DFT results

## IrLaCa2 in Pnma
r2SCAN meta-GGA results
field gradient Vzz (La): 3.80 ×10²¹ V/m²
field gradient's asymmetry (La): 0.09

## Pt6Ni5Ti in C2/m
r2SCAN with spin–orbit coupling results
orbital moments (spins along [−0.07 0 1], Ti): -0.019 μB
orbital moments (spins along b, Ti): -0.023 μB

## Bi2InAu2 in P63/mmc
r2SCAN+rVV10 results
field gradient Vzz (Au): -7.80 ×10²¹ V/m²
field gradient's asymmetry (Au): 0.00
quadrupole coupling size (Au): 103 MHz
highest NQR line (Au): 51.6 MHz

## Ni14PtZn in Amm2
r2SCAN meta-GGA results
field gradient Vzz (Pt): -2.51 ×10²¹ V/m²
field gradient's asymmetry (Pt): 0.19
field gradient's asymmetry (Zn): 0.16

## MnCrV in I4mm
r2SCAN with spin–orbit coupling results
magnetic anisotropy constant: 0.0053 MJ/m³
magnetic anisotropy energy: 0.0004 meV per magnetic atom

## Rh4Pt2In2B in I4/mmm
r2SCAN meta-GGA results
field gradient Vzz (B): 0.19 ×10²¹ V/m²

## Ti2BaF10 in C2/c, point defect La_Ba, in the growth regime where the defect forms most readily
r2SCAN with HSE06 band edges results
remark: further charges may be stable; Its formation energy is below zero at every Fermi level, so either the crystal takes up this defect in bulk, or a competing phase that would limit it isn't listed
formation energy with Fermi level in mid gap: -1.60 eV

## ZrTe3 (001)/SiO2 (100) [I-42d]
r2SCAN+rVV10 results
shortest distance across: 3.45 Å
interface dipole: 0.00 eV

## orthorhombic zinc monoantimonide in Pbca
revTPSS results
formation energy: 0.04 eV/atom
lab value: formation enthalpy = -4.552 kcal/mol (298 K)

## BaFeIrO6 in P312, 193Ir Mössbauer spectrum
r2SCAN meta-GGA results
quadrupole splitting (Ir): -1.46 mm/s
field gradient Vzz (Ir): -8.32 ×10²¹ V/m²
field gradient's asymmetry (Ir): 0.93

## AgHgI2 in P-1
r2SCAN+rVV10 results
field gradient Vzz (Hg): -55.1 ×10²¹ V/m²
field gradient's asymmetry (Hg): 0.05
quadrupole coupling size (Hg): 515 MHz
highest NQR line (Hg): 258 MHz

## grossite (CA2), point defect Gd_Ca
r2SCAN with HSE06 band edges results
remark: 4f levels left out
transition level above valence band (+1/0): 5.74 eV
transition level below conduction band (+1/0): 0.09 eV

## C2/c Cu6Sn5(100) on I-42d SiO2(100)
r2SCAN+rVV10 results
interface dipole: -0.54 eV

## Au2Ca2Sr3 in C2/m
r2SCAN meta-GGA results
states at Fermi level: 0.73 per eV per atom
unenhanced Sommerfeld coefficient: 12.04 mJ/(mol K²)

## NiCo6As4 in P-6m2
r2SCAN with spin–orbit coupling results
orbital moments (spins along c, Ni): 0.029 μB

## AgCa2Sr in P4/mmm
r2SCAN meta-GGA results
plasma frequency: 3.02 eV
rms Fermi velocity: 5.26 ×10⁵ m/s
resistivity times mean free path: 32.1 ×10⁻¹⁶ Ω m²
lowest plasma frequency: 1.89 eV
highest plasma frequency: 3.45 eV
resistivity times mean free path along best axis: 25.9 ×10⁻¹⁶ Ω m²